Calculated properties

Within r2SCANh, Zn8N4H3F [#21] (remark: doubtful: it includes the strain energy of another functional's geometry) is found to have a mixing enthalpy with respect to I41/amd Zn2NF and I41/amd Zn2NH of -6.372 meV atom⁻¹.
Within r2SCAN, Zn4N2HF [F222] is found to have a mixing enthalpy with respect to I41/amd Zn2NF and I41/amd Zn2NH of 10.15 meV atom⁻¹.
Zn8N4HF3 [C222] was studied in PET-MAD-S 1.6 (machine-learned potential) (remark: doubtful: the cell and its end members may not have kept one structure), where its mixing enthalpy with respect to I41/amd Zn2NF and I41/amd Zn2NH equals -7.991 meV atom⁻¹.